Q: What does LDA (SIESTA, on a learned potential's structure, single-ζ, transmission mesh ang: 220) give for a Σ19(116) boundary in copper with carbon occupying both interstice 1 and the spacious substitutional site?
A: The specific resistance is 0.3865 fΩ m².

Task: estimate the PET-MAD (a learned potential, free layers: 2, layers: 4) result for O2 on Zr(0001) precovered with 1/2 ML O.
Answer: barrier to O2 dissociation 0.00 eV and ΔE for dissociative adsorption of O2 -13.5 eV

Q: What does CCSD(T) at the basis limit give for the SiH2 insertion step at the H3Si–SiH2CH3 bond?
A: The insertion barrier height is 8.90 kJ mol⁻¹, the E(products) − E(reactants) is -228.72 kJ mol⁻¹ and the ΔE_ST of the inserting species is 92.14 kJ mol⁻¹.

Task: estimate the r2SCAN (our DFT code, relaxing) result for a (10-11) grain boundary in ruthenium with carbon occupying interstice 3 and replacing the host atom at the compressed site.
Answer: E_seg per defect -0.747 eV, grain boundary energy (GBE) -1.22 J m⁻², grain-boundary free volume 1.02 angstrom and specific resistance 0.804 fΩ m²

Q: What does PET-MAD (a learned potential) give for Si hopping along Si⁰-Si³⁺-O at a Si(110)/SiO2 interface, model D (entry 18: Si-Si 2.36 Å, Si-O-Si 129°) at +3.0% strain?
A: The reaction energy of the hop is 0.536 eV and the migration barrier is 1.24 eV.

Q: What does a tunnelling model on r2SCAN (VASP, relaxed) give for Ga substituting for Ge in the film of an amorphous Ti0.50(Si,Ge)0.50 contact on Si0.5Ge0.5 (site 1, 5 Ti and 1 Ge neighbors, sample 13)?
A: The common logarithm of the specific contact resistance ρ_c in Ω·cm² is -8.90.

Q: What does HSE06 (VASP) give for O2 on clean Au(111) under +4% strain?
A: The barrier to O2 dissociation is 1.9 eV, the ΔE for dissociative adsorption of O2 is 0.127 eV and the surface work function φ prior to O2 adsorption is 5.19 eV.

Task: estimate the PET-MAD (a learned potential) result for a Ru (10-11) GB with C segregated to interstice 1 and S to the expanded substitutional site (2-fold simulation cell).
Answer: E_seg per defect -0.213 eV and grain-boundary free volume 0.821 angstrom

Task: estimate the a tunnelling model on HSE06 with spin–orbit coupling result for P for Si in plane 3 (site 2, with 2 Ge and 2 Si as neighbours) at a contact of amorphous Ti0.50(Si,Ge)0.50 on Si0.5Ge0.5, sample 9.
Answer: common logarithm of the specific contact resistance ρ_c in Ω·cm² -9.38

Q: What does LDA (CP2K, on a learned potential's structure) give for a Σ3(112) twin boundary in Cu with O occupying interstitial position 1?
A: The specific resistance is 1.126 fΩ m².

Task: estimate the PET-MAD (a learned potential) result for Si hopping along Si¹⁺-Ge(for Si²⁺)-O at a Si(110)/SiO2 interface, model D (entry 71: Si-Si 2.49 Å, Si-O-Si 163°) at +2.0% strain.
Answer: formation energy referenced to the atom in crystalline Si 2.65 eV and reaction energy of the hop -0.396 eV

Task: estimate the BEEF-vdW (Quantum ESPRESSO) result for oxygen on a monolayer of Pt on Ir on Pd(111) at +3.5% strain.
Answer: O adsorption energy at 1/4 ML coverage -1.09 eV, differential E_ad of O (θ from 1/4 to 1/2 ML) -0.842 eV, adsorption energy of oxygen on increasing the coverage from 1/2 to 1 ML -0.187 eV and ν(O–surface) at 1/4 ML coverage 359 cm⁻¹

Q: What does PET-MAD (a learned potential) give for S hopping along Ge(for Si¹⁺)-Te(for O)-Si⁴⁺ at a Si(111)/SiO2 interface, model C (across 30: Si-O-Si 144°)?
A: The reaction energy of the hop is 0.109 eV and the migration barrier is 0.994 eV.

Q: What does HSE06 (our DFT code, unrelaxed) give for substitutional Se on Si site 6, coordinated by 7 Ti and 2 Si, on the film side of the interface between Si and amorphous Ti0.50Si0.50 (wide sample 3)?
A: The segregation energy ΔE_seg vs. bulk is -1.37 eV and the electron barrier height shift is -0.00473 eV.

Task: estimate the PET-MAD (a learned potential) result for oxygen on a monolayer of Re on Ti on Re(0001) at +6.5% strain.
Answer: O adsorption energy at 1/4 ML coverage -5.40 eV, differential E_ad of O (θ from 1/4 to 1/2 ML) -4.83 eV, adsorption energy of oxygen on increasing the coverage from 1/2 to 1 ML -3.49 eV and ν(O–surface) at 1/4 ML coverage 452 cm⁻¹

Task: estimate the OrbMol (a learned potential, on PBE0 structures) result for H2(H3SiO)Si-CF2CF3 fragmentation with release of C2F4.
Answer: activation barrier 2.076 eV and reaction energy ΔE 0.085 eV

Q: What does r2SCAN (our DFT code, relaxing) give for a Σ7(123) grain boundary in Mo with C in hole 3?
A: The E_seg per defect is -1.54 eV, the grain-boundary free volume is 0.473 angstrom and the specific resistance is 0.9813 fΩ m².

Task: estimate the PET-MAD (a learned potential) result for Ge hopping along Si³⁺-O-Ge(for Si⁴⁺) at a Si(110)/SiO2 interface, model A (across 1: Si-O-Si 125°) at -6.0% strain.
Answer: formation energy referenced to the atom in crystalline Si 3.99 eV and reaction energy of the hop 0.902 eV

Task: estimate the r2SCAN (our DFT code) result for a Σ19(331) boundary in cobalt with nitrogen occupying interstitial position 1.
Answer: specific resistance 1.034 fΩ m²

Task: estimate the PET-MAD (a learned potential, unrelaxed) result for the B_Ge defect at film site 10 of Ge/a-Ti0.50Ge0.50 interface sample 1 (coordination environment: 7 Ti, 1 Ge).
Answer: segregation energy ΔE_seg vs. bulk 0.0929 eV

Q: What does PET-MAD (a learned potential) give for a 2-fold supercell of the Cu Σ7(123) GB with its spacious atomic site vacant?
A: The E_seg per defect is -0.919 eV, the grain boundary energy (GBE) is 1.02 J m⁻² and the grain-boundary free volume is 0.297 angstrom.

Q: What does PET-MAD (a learned potential) give for the Cu Σ11(113) grain boundary with S substituted at the tight site?
A: The E_seg per defect is 0.145 eV and the grain-boundary free volume is 1.61 angstrom.

Q: What does HSE06 with spin–orbit coupling give for a-Ti0.50Ge0.50/Ge interface model 2 with As_Ge in plane 3 (site 1, 4 Ge in the first shell)?
A: The segregation energy ΔE_seg vs. bulk is -0.697 eV and the electron barrier height shift is -0.371 eV.

Q: What does LDA (CP2K, on a learned potential's structure) give for a Σ3(111) GB in W with S segregated to the small-volume substitutional site?
A: The specific resistance is 1.667 fΩ m².